Calculated properties

crystal	symmetry	case	functional	remark	CBM depth below vacuum [eV]
BaZrO₃	I4/mcm	(100) facet, d_slab = 6.0 Å	PBE	-	1.25
In2O2ClBr	Pmm2	sheet, 1 layer	PBE+D3(BJ)	doubtful	5.03